crystal; space group; functional; average volume per atom [A^3/atom]
PdIrY2C; No. 123; r2SCAN+SOC; 18.8
Ba2Ca2SiGeTe8; Pm; HSE06; 35.6